Al7GaLa7O24Pb in P1 was studied in r2SCANh, where its theoretical energy gap equals 1.7 eV.
Ni4Rh in I4/m (double counting: fixed, kelvin: 600) was studied in r2SCAN+DMFT at 600 K with a fixed double counting, where its share of the density of states projected onto magnetic ions at the poorer gap edge in dynamical mean-field theory (0 if there is no gap or a wide band sets it) equals 0.00 %.
Cu2KPaSe4 in C2/m was studied in an optimally tuned hybrid with spin-orbit coupling, where its theoretical energy gap equals 1.9 eV.
Sc2CoSi2 in C2/m was studied in r2SCAN (remark: the magnetic order is undecided), where its maximum on-site magnetic moment equals 0.70 μB, its μ_0M_s equals 0.06 T, its abs(P(EF)) equals 36 % and its energy change from FM to the most stable non-FM ordering equals -2 meV per magnetic atom.
The (010) surface of Al5Ga2N6O2Rb in Cmc2_1 was studied in r2SCAN+rVV10, where its ionisation energy I at the semilocal level equals 0.84 eV and its semilocal electron affinity χ = E_vac − EC equals -2.42 eV.
Within DD-r2SCANH with spin-orbit coupling, Hf2Ta2O9 in Ima2 is found to have an Eg^dir − Eg (DD-r2SCANH) of 0.05 eV.
Within r2SCAN, Ag3S8Ti4 in R3m is found to have a volume per atom of 19 Å3/atom.
Within r2SCAN+rVV10, Pt8Te7 in R3m is found to have a ΔEf of -0.2 eV/atom.
Within the study of adsorption in BEEF-vdW (on RPBE's structures), the (100) surface of Ag2GaTe3 in Imm2 (slab: large) is found to have a BEEF-vdW ensemble spread in ΔE_ads(COOH) of 0.23 eV, a BEEF-vdW ensemble spread in ΔE_ads(HCOO) of 0.26 eV and a BEEF-vdW ensemble uncertainty in the adsorption energy difference between COOH and HCOO of 0.13 eV.
Within r2SCAN, Cs5K24 in I-43m is found to have a theoretical energy gap of 0.0 eV.
Within r2SCAN, the (10-14) surface of BO3Tl in R-3c (on: cation) is found to have a CO adsorption energy (ΔE_ads) at a cationic metal or metalloid center of -0.31 eV.
Within r2SCAN, Au2Nb4PdPt8 in Cm is found to have a ΔEf of -0.6 eV/atom.
Within r2SCAN+rVV10, the (001) surface of CsF4Tl3 in Pm is found to have a surface formation energy of 0.3 J/m^2.
Within revTPSS, N2SrTi in P4/nmm is found to have a magnetization M of 0.0 μB/atom.
The (001) surface of Cl2O5Sc2Sr3 in I4/mmm was studied in r2SCAN, where its ionisation energy I at the semilocal level equals 6.02 eV and its semilocal electron affinity χ = E_vac − EC equals 1.41 eV.
CeF6NaRb2 in Fm-3m was studied in r2SCAN+U, where its compression modulus equals 38 GPa.
Within band alignment in G0W0 (on r2SCAN's bands), the (101) surface of BiO4Sc in P2/c (remark: about 1.3 eV less on a face of like energy) is found to have a G₀W₀ ionisation potential (IP) of 8.02 eV and a one-shot GW electron affinity at the most stable facet of 5.30 eV.
Mg4Al6O12Se in I-43m was studied in r2SCAN, where its ρ_calc equals 2.77 g/cc, its decomposition energy (negative if stable) equals 36 meV/atom and its cohesive energy equals 5.89 eV/atom.
Within r2SCAN, the (20-25) surface of Re3VZr2 in R-3m is found to have a surface formation energy of 3.0 J/m^2.
Within r2SCAN, Heusler Co2MnSi in Fm-3m is found to have a G-modulus of 129 GPa and an E of 328 GPa.
Ag3Hg2Sc in P4/mmm was studied in r2SCAN (remark: the magnetic order is undecided), where its maximum on-site magnetic moment equals 0.27 μB, its μ_0M_s equals 0.00 T, its abs(P(EF)) equals 0.00 % and its energy change from FM to the most stable non-FM ordering equals -4 meV per magnetic atom.
CoLu6O24V5 in I-4 was studied in r2SCAN+U, where its ΔEf equals -2.9 eV/atom.
Within r2SCAN, O6Sc3Y in Ia-3 is found to have a ρ_calc of 4.21 g/cc, a decomposition energy (negative if stable) of 33 meV/atom and a cohesive energy of 7.15 eV/atom.
zinc-blende magnesium selenide was studied in HSE06, where its magnetization M equals 0.0 μB/atom.
Within r2SCAN, O12Pb2SnSrTlV3 in P-1 is found to have a compression modulus of 28 GPa.
Within r2SCAN, Ba7Ir2O13 in C2 is found to have a maximum on-site magnetic moment of 1.13 μB, a μ_0M_s of 0.00 T and an energy change from FM to the most stable non-FM ordering of -23 meV per magnetic atom.
Within HSE06, Cd(NH3)4C2O4 in P-1 is found to have a theoretical smallest direct gap of 5.06 eV and a bandgap calculated with spin–orbit coupling (SOC) of 4.84 eV.
Within r2SCAN+rVV10, CsGe3Ru4 in P4/mmm is found to have a theoretical energy gap of 0.0 eV.
Within the study of a defect (r2SCAN, against HSE06's band edges), a gallium-on-silicon substitution in Al22As40Be9Si9 in P2 is found to have an E_form (mid-gap Fermi level, growth conditions favoring the defect) of -1.15 eV.
Within r2SCAN+rVV10, the (001) surface of Nb2MoAu2 in I4/mmm is found to have a work function of 4.9 eV.
AcO4Ta in I4_1/a was studied in HSE06's gap, shifted by Allen-Heine-Cardona theory (r2SCAN) and a learned potential's expansion (of a structure that only it relaxed), where its band gap energy Eg at T = 300 K (phonons calculated with r2SCAN) equals 5.63 eV.
Within r2SCAN, Al2Co3Fe in P-3m1 is found to have a ΔEf of -0.4 eV/atom.